Q: What does PBEsol give for a N dopant on an O site ($\mathrm{N_{O}}$) (site 8 of 8) in Al$_2$TaNbO$_8$ (No. 8) (6.25% N)?
A: The total spin magnetic moment of the cell is 1 μB and the maximum spin magnetic moment on a single atom is 0.518 μB.

Task: estimate the r2SCAN+rVV10 result for a Mn dopant on a Zn site ($\mathrm{Mn_{Zn}}$) in kesterite-type copper zinc germanium sulfide (1 in 5).
Answer: total spin magnetic moment of the cell 5 μB and maximum spin magnetic moment on a single atom 4.245 μB

Q: What does SCAN give for a Pt dopant on a Ta site ($\mathrm{Pt_{Ta}}$) in double perovskite strontium aluminum tantalate (1 in 4)?
A: The total spin magnetic moment of the cell is 1 μB and the maximum spin magnetic moment on a single atom is 0.363 μB.

Q: What does PBEsol give for a N dopant on an O site ($\mathrm{N_{O}}$) in Ba$_2$UNiO$_6$ (No. 225) (1 in 18)?
A: The total spin magnetic moment of the cell is 5 μB and the maximum spin magnetic moment on a single atom is 1.455 μB.

Task: estimate the r2SCAN result for a neutral Ba vacancy in Ba4CaF10 (I4/m) (30-atom cell).
Answer: total spin magnetic moment of the cell 2 μB and maximum spin magnetic moment on a single atom 0.506 μB

Q: What does PBEsol give for In substituting for Mg (4-fold site) in RbMg4Sb3 (R-3m) (1 in 16) (remark: doubtful)?
A: The total spin magnetic moment of the cell is 0.338 μB and the maximum spin magnetic moment on a single atom is 0.052 μB.

Q: What does LDA give for a Ni dopant on a Rh site ($\mathrm{Ni_{Rh}}$) in NaRhSe$_2$ (No. 166) (1 in 7)?
A: The total spin magnetic moment of the cell is 0.998 μB and the maximum spin magnetic moment on a single atom is 0.491 μB.

Task: estimate the PBEsol result for a neutral vacancy on the Ta sublattice ($\mathrm{V_{Ta}}$) (site 1 of 2) in LuScTa$_2$O$_8$ (No. 5) (24-atom cell).
Answer: total spin magnetic moment of the cell 5 μB and maximum spin magnetic moment on a single atom 0.951 μB

Task: estimate the PBEsol result for a Pb dopant on a Tl site ($\mathrm{Pb_{Tl}}$) in a sheet of CaTlI$_3$ (1 in 6).
Answer: total spin magnetic moment of the cell 1 μB and maximum spin magnetic moment on a single atom 0.406 μB

Q: What does r2SCAN give for a neutral vacancy on the F sublattice ($\mathrm{V_{F}}$) (5-fold site) in Rb$_2$CuF$_5$ (No. 123) (32-atom cell)?
A: The total spin magnetic moment of the cell is 1 μB and the maximum spin magnetic moment on a single atom is 1.156 μB.

Task: estimate the r2SCAN+rVV10 result for a Ge dopant on a Sb site ($\mathrm{Ge_{Sb}}$) in RaSb$_2$O$_6$ (No. 162) (1 in 12).
Answer: total spin magnetic moment of the cell 1 μB and maximum spin magnetic moment on a single atom 0.136 μB

Q: What does HSE06 give for a neutral vacancy on the Sr sublattice ($\mathrm{V_{Sr}}$) in LiSr$_2$Fe$_2$N$_3$ (No. 15) (32-atom cell)?
A: The total spin magnetic moment of the cell is 1.008 μB and the maximum spin magnetic moment on a single atom is 2.816 μB.

Task: estimate the HSE06 result for a Zr dopant on a Eu site ($\mathrm{Zr_{Eu}}$) in EuCuOSe (No. 129) (1 in 8).
Answer: total spin magnetic moment of the cell 43 μB and maximum spin magnetic moment on a single atom 6.018 μB

Q: What does vdW-DF2 give for a neutral vacancy on the H sublattice ($\mathrm{V_{H}}$) (6-fold site) in a sheet of LaH$_2$Cl (72-atom cell)?
A: The total spin magnetic moment of the cell is 1 μB and the maximum spin magnetic moment on a single atom is 0.115 μB.

Task: estimate the r2SCAN+rVV10 result for a Re dopant on a Mn site ($\mathrm{Re_{Mn}}$) in MnI$_4$ (No. 2) (1 in 6) (remark: doubtful: the moment doesn't fit the electron count, so bands are partly filled on this k-mesh).
Answer: total spin magnetic moment of the cell 18.25 μB and maximum spin magnetic moment on a single atom 3.964 μB

Q: What does r2SCAN+D3(BJ)-ATM give for a Nb dopant on a Si site ($\mathrm{Nb_{Si}}$) in pyrite-type SiN$_2$ (1 in 16)?
A: The total spin magnetic moment of the cell is 1 μB and the maximum spin magnetic moment on a single atom is 0.529 μB.

Q: What does r2SCAN+D3(BJ) give for Cr substituting for Si in SiS2 (P21/c) (1 in 12)?
A: The total spin magnetic moment of the cell is 2 μB and the maximum spin magnetic moment on a single atom is 1.962 μB.

Q: What does r2SCAN+D3(BJ)-ATM give for a Zn dopant on an Al site ($\mathrm{Zn_{Al}}$) in delafossite copper aluminum oxide (No. 166) (1 in 7)?
A: The total spin magnetic moment of the cell is 1 μB and the maximum spin magnetic moment on a single atom is 0.137 μB.

Q: What does r2SCAN give for a Ni dopant on an In site ($\mathrm{Ni_{In}}$) in indium phosphide (1 in 16) (remark: doubtful: the moment doesn't fit the electron count, so bands are partly filled on this k-mesh)?
A: The total spin magnetic moment of the cell is 2.841 μB and the maximum spin magnetic moment on a single atom is 1.286 μB.

Q: What does PBEsol give for a neutral vacancy on the F sublattice ($\mathrm{V_{F}}$) (site 1 of 3) in SrCrF$_5$ (No. 15) (28-atom cell)?
A: The total spin magnetic moment of the cell is 13 μB and the maximum spin magnetic moment on a single atom is 2.711 μB.

Q: What does r2SCAN+D3(BJ) give for a H dopant on an O site ($\mathrm{H_{O}}$) (site 1 of 3) in Ba$_3$Ga$_3$Si$_2$NbO$_{14}$ (No. 150) (7.14% H)?
A: The total spin magnetic moment of the cell is 1 μB and the maximum spin magnetic moment on a single atom is 0.546 μB.

Q: What does PBEsol give for Rh substituting for Co (site 2 of 3) in La2Co3RuGe4 (C222) (1 in 9) (remark: doubtful)?
A: The total spin magnetic moment of the cell is 2.407 μB.

Q: What does PBEsol give for a S dopant on a P site ($\mathrm{S_{P}}$) (next to 1 Al and 3 In) in InAl$_3$P$_2$As$_2$ (No. 156) (1 in 18) (remark: doubtful)?
A: The total spin magnetic moment of the cell is 0.498 μB and the maximum spin magnetic moment on a single atom is 0.007 μB.

Q: What does WC give for a Ti dopant on a vanadium site ($\mathrm{Ti_{V}}$) in calcium metavanadate (No. 12) (1 in 6)?
A: The total spin magnetic moment of the cell is 1 μB and the maximum spin magnetic moment on a single atom is 0.470 μB.